Simulation summary

crystal, case, theory, remark, infrared band strength per cell for out-of-plane polarisation [km/mol]
hydroxylated (101) face of α-cristobalite SiO₂ with 4.9 OH nm⁻² present as single silanols, "band of the O-H stretch of weakly hydrogen-bonded OH bonded to Si (the higher in wavenumber of 2 such; 2 modes per cell) at the reacting site before the step O-H* + Hf(MeCp)2Me(OMe) → O-Hf(MeCp)2(OMe)* + CH4, 1.6 nm² surface cell", rev-vdW-DF2, not checked against measurements, 6.0